Calculated properties

* SiClF(ads) → SiCl(ads) + F(ads) on NiSi(010) (Ni/Si termination, b < a < c): harmonic transition-state theory on r²SCAN+rVV10//rev-vdW-DF2 (remark: the same calculation in rev-vdW-DF2 missed its lab check on barriers) log10 of the forward rate constant in s⁻¹ (200 °C) 7.6, log10 of the forward rate constant in s⁻¹ (300 °C) 8.4, log10 of the forward rate constant in s⁻¹ (400 °C) 9.1, log10 of the backward rate constant in s⁻¹ (300 °C, per site at unit coverages) 5.5
* low-density non-crystalline InGaZnO<sub>4</sub> (mass density 5.53 g/cm³), In atom (bonded to 5 O at 2.04 to 2.30 Å), non-defective cell, melt-quench realization 7: LAK on r²SCAN geometries (remark: such values missed their lab check, which had only other elements; a learned potential made the glass) quadrupole coupling C_Q of ¹¹⁵In -334 MHz
* O vacancy near the interface of HfO<sub>2</sub> on SiO<sub>2</sub> on Si(001), 0.1 Å into the amorphous HfO2 from interface 2, the first interface of SiO2 with HfO2, at a site bonded to 2 Hf + 1 Si: TASK (remark: one site in one model; a nearby site is lower; a lower state of another sort isn't counted; the defect moves or rebonds away from this site; not converged with the cell's size; the same calculation in HSE06 missed its lab check) effective correlation energy U (charge 0) 1.88 eV
* Ag (111) surface, no adsorbates, etch step HCl(g) → Cl (on 3 Ag) + H (on 3 Ag) (HCl breaking its H-Cl bond), 1.15 nm² supercell: r²SCAN+rVV10 zero-point correction to the activation barrier (from the adsorbed state) -0.10 eV, zero-point correction to the transition-state energy (relative to the separated reactants) -0.11 eV, zero-point correction to the adsorption energy before reaction 0 eV, zero-point correction to the reaction energy (from the separated reactants to the product) -0.01 eV